Calculated properties

| compound | symmetry | theory | remark | result |
|---|---|---|---|---|
| ZnBe3SeTe3 | #6 | DFT-PBEsol | - | orientationally averaged effective hole mass (harmonic average) 0.271 m₀ |
| BaLiAs | #194 | DFT-r2SCAN | - | orientationally averaged effective hole mass (harmonic average) 0.312 m₀ |
| NaAg2AlF6 | R-3 | r2SCAN+rVV10 | doubtful | orientationally averaged effective hole mass (harmonic average) 5.265 m₀ |
| SrCa2O3 | P-3m1 | DFT-r2SCAN | - | orientationally averaged effective hole mass (harmonic average) 0.889 m₀ |
| InAl4P4As | R3m | DFT-PBEsol | - | orientationally averaged effective hole mass (harmonic average) 0.331 m₀; arithmetic mean of the Voigt and Reuss shear moduli 41.12 GPa; VRH-averaged elastic modulus E 105.2 GPa; elastic stiffness c11 141.9 GPa; elastic stiffness c12 51.95 GPa |
| ordered In0.4Al0.6P | #119 | DFT-r2SCAN | - | orientationally averaged effective hole mass (harmonic average) 0.305 m₀; arithmetic mean of the Voigt and Reuss shear moduli 43.91 GPa; VRH-averaged elastic modulus E 111.8 GPa; elastic stiffness c11 150.7 GPa; elastic stiffness c12 34.19 GPa |
| B3N2P | #119 | DFT (LDA) | doubtful | orientationally averaged effective hole mass (harmonic average) 0.287 m₀ |
| SnBa2F8 | #12 | DFT-r2SCAN | doubtful | orientationally averaged effective hole mass (harmonic average) 2.801 m₀ |
| In3Na2Br5 | #12 | DFT-PBEsol | - | orientationally averaged effective hole mass (harmonic average) 0.981 m₀; arithmetic mean of the Voigt and Reuss shear moduli 7.07 GPa; VRH-averaged elastic modulus E 18.80 GPa; isotropic Poisson ratio (VRH) 0.329; aggregate compressional wave velocity V_P 2.555 km/s |
| Al2Sc3N5 | C2/m | DFT-r2SCAN | - | orientationally averaged effective hole mass (harmonic average) 0.444 m₀ |
| MnCs2Cl5Br | #107 | DFT-PBEsol | doubtful | orientationally averaged effective hole mass (harmonic average) 1.400 m₀ |
| MgTl2Se4 | P-42m | r2SCAN-L | - | orientationally averaged effective hole mass (harmonic average) 0.222 m₀ |